InGaO3 (space group R-3), uniaxial strain ∥ [1-100]: -0.8% by PET-OMat-S (machine-learned potential) -> E_strain 0.504 meV atom⁻¹, tension-positive uniaxial stress -1.694 GPa